{"formula": "Si-I", "case": "C_{Si}–F_{i} center, charge 0, spin 1/2, about Cs symmetry, nucleus: Si with 1 F at 1.83 Å, 1 C at 1.95 Å and 2 Si at 2.38 to 2.39 Å, with the most spin", "xc": "DD-PBE0 on HSE06 geometries", "remark": "this charge is never the stable one; probably depends on the cell's size; the isotropic part lacks core polarization", "isotropic ²⁹Si hyperfine parameter A_iso [MHz]": -119, "²⁹Si dipolar hyperfine coupling T (A∥ = a_iso + 2T) [MHz]": -16.0}
{"formula": "Mo(CH3NCH2) on Mo(321)", "xc": "r2SCAN+rVV10//rev-vdW-DF2", "remark": "the same calculation in rev-vdW-DF2 missed its lab check", "energy of formation from Mo(s), CH4(g), NH3(g) and H2(g) [eV]": 1.07}
{"formula": "Ru", "sg": "P6_3/mmc, hexagonal", "case": "unsupported nanowire of diameter 0.94 nm with its axis along [2-1-10], made, 14 atoms in one repeat length", "xc": "RPBE on rescaled r2SCAN geometries", "remark": "this method missed its lab check on elements' work functions", "Φ [eV]": 4.45}
{"formula": "amorphous InGaZnO4 (a-InGaZnO4)", "case": "O atom (neighbours Zn at 1.97 Å (which has 4 O), Zn at 1.98 Å (5 O), Zn at 1.98 Å (4 O), Zn at 2.02 Å (4 O); 3.22 Å from the defect) at an O vacancy holding one H (charge 0; as H on metal; the missing O was bonded to 2 Ga and 1 Zn; nearest metals Ga at 1.9 Å, Zn at 2.5 Å, Ga at 2.9 Å, Ga at 3.0 Å and In at 3.6 Å)", "xc": "HSE06 on r2SCAN geometries", "remark": "not checked against measurements; a learned potential made the glass; this form is never the stable one in HSE06", "one-third of the trace of the ¹⁷O hyperfine tensor [MHz]": -53.8, "¹⁷O hyperfine coupling A_xx (smallest-magnitude principal value) [MHz]": -43.5, "principal value of A(¹⁷O) with the second-largest magnitude [MHz]": -43.7, "principal value of A(¹⁷O) with the largest magnitude [MHz]": -74.0}
{"formula": "a-SiO2 (4.1 Si-CH3/nm²)", "case": "surface C atom (bonded to 3 H, and to C of the adsorbate; 1.8 Å below the adsorbate-free surface's top heavy atom) beside reacted benzaldehyde (turned into C8H9O (with CH3 from the slab, on Si)), adsorbed at an areal density of 0.69/nm²", "xc": "r2SCAN ΔSCF on r2SCAN+rVV10 geometries", "remark": "its lab check passed, but had no case like this; one small patch, and a learned potential made the glass; other products may be lower", "E_B(C 1s) (adsorbate-free surface E_vac = 0, calibrated to one experimental line) [eV]": 289.14}
{"formula": "non-crystalline Al2O3 with 7.2 surface OH groups per square nanometer", "case": "reaction [C5H7O2]* + Mo(CO)6 → [C5H7O2]Mo(CO)5* + CO at a full inhibitor layer of acetylacetone (enol) (bound by Hacac + OH* → C5H7O2* + H2O; 3.6 per nm²), less one molecule per cell,, at a gas pressure of 10 Pa, in a 1.11 nm² simulation cell", "xc": "transition-state theory on r2SCAN+rVV10", "remark": "not checked against measurements; one patch of a glass that a learned potential made; the slab has a lower form; with estimated vibrations", "Arrhenius parameter E_a for the rate constant from the adsorbed state at 250 °C [eV]": 1.27, "log10(ν / s⁻¹) of the reaction out of the adsorbed state at 250 °C": 13.3, "log10 of the rate constant from the adsorbed state in s⁻¹ at 250 °C": 1.1, "log10 k_r (reverse reaction, k_r in s⁻¹) at 250 °C": 8.1, "log10 of the reaction probability per impingement at T = 250 °C": -11.6}
{"formula": "aqueous-phase Si–C scission by F⁻ in the Si(OH)F2-CH2SiH3 cluster model of SiC or SiCO", "case": "3 additional explicit water molecules, 1 M etchant, associative mechanism", "xc": "LC-ωPBE-D3(BJ)/SMD//B3LYP-D4", "remark": "this method missed its lab check", "maximum Gibbs energy rise from the reactants or any minimum to a later transition state at 25 °C [kJ mol⁻¹]": 147.1, "log10 of the reaction rate per bond in 1/s from the Eyring equation at 25 °C with 1 M etchant": -13.0}
{"formula": "cod adsorbed on Al-terminated θ-CuAl2(001)", "case": "cod: 1,5-cyclooctadiene", "xc": "detailed balance with unit sticking on optB88-vdW//rev-vdW-DF2", "remark": "the same calculation in rev-vdW-DF2 missed its lab check on binding energies", "log10 of the desorption rate constant in s⁻¹ at 200 °C": 3.5, "log10 of the desorption rate constant in s⁻¹ at 300 °C": 6.0, "log10 of the desorption rate constant in s⁻¹ at 400 °C": 7.7}